Computed values

As1 Cu1 Si1 Zr1 (No. 129) was studied in r2SCAN+rVV10, where its formation energy equals -0.70 eV per atom.
Experiment gives Cu3SbS4 (I-42m) a formation enthalpy of -200 kJ/mol (298 K, EMF). Within r2SCAN+rVV10, famatinite Cu₃SbS₄ is found to have a formation energy of -0.32 eV per atom.
Bi2 Hf6 Pt1 (No. 189) was studied in r2SCAN meta-GGA, where its formation energy equals -0.45 eV per atom.
Ga2 Mg1 N4 Sn1 (No. 7) was studied in r2SCAN+rVV10, where its formation energy equals -0.61 eV per atom.
Within r2SCAN+rVV10, Ag1 Hg2 In1 S4 (No. 8) is found to have a formation energy of -0.36 eV per atom.
α-BaCaAlF₇ was studied in r2SCAN+rVV10, where its formation energy equals -4.17 eV per atom.
Ca2 Cu3 (No. 64) was studied in r2SCAN meta-GGA, where its formation energy equals -0.10 eV per atom.
Hg1 Mg1 Se2 (No. 115) was studied in r2SCAN+rVV10, where its formation energy equals -0.83 eV per atom.
B1 Pr1 Pt3 (No. 99) was studied in r2SCAN meta-GGA, where its formation energy equals -0.94 eV per atom.
AuAsO4 (C2/c) was studied in r2SCAN meta-GGA, where its formation energy equals -0.81 eV per atom.
Bi1 O4 Sc1 (No. 109) was studied in r2SCAN meta-GGA, where its formation energy equals -2.12 eV per atom.
MgCd3Se4 (P-43m) was studied in r2SCAN+rVV10, where its formation energy equals -0.91 eV per atom.
Cu2 Ge1 Se1 Te3 Zn1 (No. 8) was studied in HSE06+D3, where its formation energy equals -0.27 eV per atom.
O8 W2 Zr1 (No. 15) was studied in HSE06 hybrid DFT, where its formation energy equals -2.49 eV per atom.
Ge1 Mg3 Se16 Zn12 (No. 119) was studied in r2SCANh, where its formation energy equals -0.93 eV per atom.
B1 Pd19 Sr16 Zn12 (No. 187) (spin polarisation off) was studied in r2SCAN meta-GGA, where its formation energy equals -0.56 eV per atom.
C3 Tl1 Zr4 (No. 194) was studied in r2SCAN meta-GGA, where its formation energy equals -0.90 eV per atom.
Within r2SCAN meta-GGA, Ge1 N2 Y3 (No. 194) is found to have a formation energy of -1.53 eV per atom.
CaHg2Te3 (Cc) was studied in r2SCAN+rVV10, where its formation energy equals -0.60 eV per atom.
Ag1 La1 O2 (No. 166) was studied in B3LYP, where its formation energy equals -2.47 eV per atom.
La3 Pd4 Si4 (No. 71) was studied in r2SCAN meta-GGA, where its formation energy equals -0.99 eV per atom.
Al24 Bi1 N32 Sc7 (No. 35) was studied in r2SCANh, where its formation energy equals -1.47 eV per atom.
B2 Ca1 Rh2 (No. 70) was studied in r2SCAN meta-GGA, where its formation energy equals -0.70 eV per atom.
Ag1 Cd1 In1 Se3 (No. 122) was studied in r2SCAN+rVV10, where its formation energy equals -0.57 eV per atom.